Computed values

Calculations on the Y2ZnAl(1 1 0) surface (space group Fm-3m) (7.5 Å slab) with PBEsol yield a work function φ of 3.7 eV.

With r²SCAN, we obtain for the Pd2Ag7(10-10) surface (space group P-31m) (12.8 Å slab) a γ_surf of 1.3 J m-2.

Calculations on substitutional Te on the As site (Te_{As}) in ordered Sr0.5Ca0.5CuAs (space group P-3m1) (1 in every 8 substituted) with HSE06 (remark: doubtful: it includes the strain energy of another functional's geometry) yield an energy of substitution of 0.7 eV.

With r2SCAN+SOC, we obtain for Sc5PdGa4 (space group P4/mmm) a volume of 19 Å³/atom.

Calculations on CuCoCl3I (space group P1) with MACE-MPA-0 (machine-learned potential) yield a volume of 32 Å³/atom.

Calculations on the CrB-type ScSi(1 0 0) surface (9.9 Å slab) with PBEsol yield a work function φ of 4.0 eV.

With r²SCAN, we obtain for substitutional Bi on the Hf site (Bi_{Hf}) in SrPbHf2O6 (space group Amm2) (1 in every 6 substituted) a theoretical largest energy gap near the Fermi level of 2.162 eV and a theoretical energy of the lowest unoccupied state relative to the highest occupied state of 0.166 eV.

Calculations on W substituting for V in Ta5VCN5 (space group P3m1) (1 in 4) with HSE06 yield a D(E) averaged from about 0.4 eV below to about 0.4 eV above EF of 0.169 states/eV per atom.

Calculations on substitutional Mn on the Ni site (Mn_{Ni}) in trirutile NiTa2O6 (1 in every 4 substituted) with LDA+U+SOC yield a total spin magnetic moment of the cell of 10.98 μ_B, a maximum spin magnetic moment on a single atom of 4.545 μ_B and a maximum absolute m_orb over all atomic sites of 0.261 μ_B.

Calculations on substitutional Sb on the Ge site (Sb_{Ge}) in GeAs2Te4 (space group R-3m) (1 in every 4 substituted) with SG4 (remark: doubtful: it includes the strain energy of another functional's geometry) yield an energy of substitution of 0.5 eV.

With LDA, we obtain for ordered Pt5In2.5Ga0.5 (space group P2/m) (remark: doubtful: it includes the strain energy of another functional's geometry) a ΔE_mix vs. Pbam Pt5Ga3 and Pbam Pt5In3 of 0.059 meV atom⁻¹.

Calculations on substitutional Ru on the P site (Ru_{P}) in Ag3PSe4 (space group Pmn2_1) (1 in every 4 substituted) with r²SCAN yield an a-axis length of 8.009 Å, a cell length b of 7.315 Å, a unit-cell edge length c of 6.697 Å, an average nearest-neighbor distance at the 4-coordinate dopant site of 2.320 Å and a volume change per atom of 0.613 %.

Calculations on the Ti5V3C2N2(0 1 0) surface (space group Cm) (6.8 Å slab) with PBEsol+DMFT yield a theoretical energy band gap of 0.0 eV.

With HSE06, we obtain for the FrK2As(1 1 0) surface (space group Fm-3m) (11.7 Å slab) an electron affinity of 2.0 eV.

Calculations on the (001) surface of SnO2 (space group Pnma) (11.3 Å film) with PBEsol+D3 yield an electron affinity of 6.5 eV. As measured, SnO2 (P42/mnm) has an electron affinity of 4.8 eV.

With SevenNet-l3i5 (machine-learned potential), we obtain for the ordered Hf0.5Ti0.5Ni(1 0 0) surface (space group P2_1/m) (4.7 Å slab) a γ_surf of 1.4 J m-2.